HSE06-D3(BJ)//r²SCAN+rVV10 predicts that the reaction Hf* + 4 F* + CH3CN(g) → Hf vacancy + HfF4(CH3CN)(g) at a top Hf atom (originally bonded to 6 F) on HfF4 surface with (100) orientation (1.52 nm² surface cell) (remark: not checked against measurements) has an energy of the overall reaction per atom removed of 2.44 eV.
PBEsol predicts that polar orthorhombic ZrO2 (space group Pca2_1) with 3.12% of the cations replaced by Y and 3.12% by Ta (no applied stress, Zr30YTaO64 quasirandom supercell (one configuration), homogeneous reversal via polar-spacer layer interchange) (remark: the same calculation in r2SCAN+rVV10 missed its lab check; another path to the same state is lower; real films switch at far lower fields) has an ideal coercive field from the steepest point of the switching energy profile, forward of 15.0 MV/cm and an intrinsic E_c from the steepest slope of the path (backward) of 14.9 MV/cm.